With PBEsol, we obtain for the (5 -1 1) surface of Ni (space group Fm-3m) (unreconstructed, vicinal to (100)) (remark: not checked against measurements) a vacuum work function of 4.88 eV.